{"formula": "wolfram", "sg": "Im-3m, cubic", "case": "O interstitial, p(O2) = 1 bar, compound formation neglected", "xc": "PBEsol on rescaled r2SCAN geometries", "remark": "the same calculation in r2SCAN missed its lab check on heats of solution", "log10 of the equilibrium concentration of dissolved O in atoms per host atom at 100 °C": -13.7, "log10 of the equilibrium concentration of dissolved O in atoms per host atom at 400 °C": -9.5, "log10 of the equilibrium concentration of dissolved O in atoms per host atom at 800 °C": -7.5}